Computed values

HSE06 hybrid DFT run on wurtzite aluminum nitride in P6₃mc, #186, substitutional Y on the Al site complexed with substitutional Zn on the Al site, charge +1, spin 1, about C1 symmetry, nucleus: Al with 4 N at 1.87 to 1.91 Å, 4.61 Å from the atom with the most spin (remark: the isotropic part lacks core polarization) finished: smallest-magnitude principal value of the ²⁷Al hyperfine tensor = -11.2 MHz, principal ²⁷Al hyperfine coupling of second-largest magnitude = -12.7 MHz, principal ²⁷Al hyperfine coupling of largest magnitude = -13.0 MHz
binary-encounter-Bethe (BEB) theory on G0W0 levels//ωB97X-D3(BJ) run on gaseous Sn(SH)4, name: tetrakis(sulfanyl)tin (remark: this method missed its lab check) finished: maximum of the total ionization cross section σ_ion(E) for electron collisions = 20.9 Å²
PBE0-D3(BJ)//ωB97X-D3(BJ) run on gas-phase dissociative ionization e⁻ + SeMe(OtBu) → Se(OtBu) + CH3⁺ + 2 e⁻ (remark: not checked against measurements) finished: thermochemical threshold at 0 K = 12.47 eV
GGA-PBEsol run on Ta at the W(001)/TiN(001) coincidence interface, 0.80 nm² of interface per solute atom, surface cell ratio 8:9, relative rotation 45°, residual TiN strain -0.2% / -0.2% (remark: the same calculation in r2SCAN missed its lab check; an idealized interface, with no sites tried inside the TiN) finished: Rice-Wang ΔW_sep per solute, solute retained on the cleaved TiN surface (< 0 embrittling) = 4.93 eV